Calculated properties

the learned potential PET-OMATPES, at its own relaxed structure and not DFT's run on monoclinic GdCu2I5 in C2/c finished: volume, as a learned potential alone relaxes it = 35.05 Å³ per atom, formation energy, as a learned potential alone relaxes it = -0.905 eV per atom, energy above rivals, as a learned potential alone relaxes it = 39 meV per atom
HSE06 run on tetragonal K2NiCl6 in P4/mmm finished: computed band gap = 3.77 eV
r2SCAN run on triclinic MgAl2GeO6 in P-1 finished: bulk modulus = 223 GPa
r2SCAN run on cubic Ru2VSb in Fm-3m finished: shear modulus = 116 GPa, Young's modulus = 296 GPa
a learned potential, on a structure that the potential relaxed and DFT didn't run on rhombohedral Li14N5 in R-3m finished: volume by a learned potential, on a structure that it relaxed and DFT didn't = 10.64 Å³ per atom, formation energy by a learned potential, on a structure that it relaxed and DFT didn't = -0.375 eV per atom, energy above rivals by a learned potential, on a structure that it relaxed and DFT didn't = 65 meV per atom
r²SCAN+U run on MnWI5 in Ama2 finished: formation energy = -0.47 eV/atom
r²SCAN+D4 run on monoclinic AsOBr in C2 finished: volume = 27.0 Å³/atom
r2SCAN run on cubic TcP2O7 in Pa-3 finished: magnetic moment = 0.00 μB/atom
HSE06 run on triclinic CaSiB2O6 in P1 finished: computed least direct gap = 7.21 eV
r2SCAN run on cubic rubidium molybdate (Rb2MoO4) in Fd-3m finished: density = 4.01 g/cm³, energy above competing phases = 64 meV/atom, cohesive energy = 4.85 eV/atom [experiment: Rb2MoO4 (C2/m): density 3.85 g/cm³]
r2SCAN run on tetragonal CaBeO2 in I-42d finished: bulk modulus = 137 GPa
HSE06 run on cubic sodium phosphide (Na3P) in Fm-3m finished: computed band gap = 1.42 eV